PBEsol predicts that the neutral point defect V_Se (site 3 of 3) in a sheet of ordered Hf0.75Ti0.25S1.25Se0.75 (36-atom simulation cell) (remark: doubtful: the moment doesn't fit the electron count, so bands are partly filled on this k-mesh) has a net spin magnetic moment per cell of 0.998 Bohr magnetons and a largest local spin magnetic moment μ_spin of 0.196 Bohr magnetons.
PBEsol gives the point defect Ru_In in CsCl-type RhIn in #221 (1/16 substitution) an electron spin polarization in an energy window around E_F of -13.17 %.
r2SCAN gives the point defect Ti_Sc (next to 3 As, 1 Ge and 2 Se) in Sc4GeAs2Se in #10 (6.25% Ti doping) a density of states N(E) averaged over approximately E_F ± 0.4 eV of 0.233 states/eV per atom.
PBEsol predicts that LaCuPdSb2 in #129 has a density of states N(E) averaged over approximately E_F ± 0.4 eV of 0.414 states/eV per atom.